{"formula": "(101)-oriented tetragonal CrB surface", "sg": "I41/amd, #141", "case": "terminated by Cr over B and Cr", "xc": "r²SCAN", "E_surf [J/m2]": 3.8}
{"formula": "Rb2Cu2TiS4", "sg": "P42/mcm", "case": "(101) surface, ending in S over S", "xc": "r²SCAN", "E_surf [J/m2]": 0.6}
{"formula": "(100)-oriented GaSb surface", "case": "terminated by half a plane of Ga over Sb", "xc": "r2SCAN+rVV10", "E_surf [J/m2]": 0.9}
{"formula": "(010)-oriented ScTi9N9 surface", "sg": "P-1, #2", "case": "terminated by half a plane of Ti over TiN", "xc": "r²SCAN", "E_surf [J/m2]": 2.9}
{"formula": "tetragonal Na3PS4", "sg": "P-421c", "case": "(100) surface, ending in S over S and Na3P", "xc": "r²SCAN", "E_surf [J/m2]": 0.3}
{"formula": "(101)-oriented BaAg2Ge2 surface", "sg": "I4/mmm, #139", "case": "terminated by half a plane of Ba over Ag", "xc": "r²SCAN", "E_surf [J/m2]": 0.8}
{"formula": "(10-14)-oriented AgZnAl2 surface", "sg": "R-3m, #166", "case": "terminated by AgZnAl2 over AgZnAl2", "xc": "r²SCAN", "E_surf [J/m2]": 0.6}
{"formula": "(100)-oriented C7H12Li2O11S surface", "sg": "P-1, #2", "case": "terminated by half a plane of H over half a plane of H4O4, H, HO, 2 C, half a plane of H and O", "xc": "r2SCAN+rVV10", "E_surf [J/m2]": 0.3}
{"formula": "In4AsP3", "sg": "P-43m", "case": "(100) surface, ending in half a plane of P over 2 In", "xc": "r2SCAN+rVV10", "E_surf [J/m2]": 1.0}
{"formula": "(021)-oriented Sc2Zn3 surface", "sg": "Cmcm, #63", "case": "terminated by ScZn over Zn", "xc": "r²SCAN", "E_surf [J/m2]": 1.6}
{"formula": "(001)-oriented In4Se5S surface", "sg": "C2/m, #12", "case": "terminated by half a plane of Se over Se and In", "xc": "r2SCAN+rVV10", "E_surf [J/m2]": 0.4}
{"formula": "(111)-oriented UTcC2 surface", "sg": "Pnma, #62", "case": "terminated by C (out of UC) over U, Tc, C, Tc, U (out of UC) and 4 C", "xc": "r²SCAN", "E_surf [J/m2]": 2.0}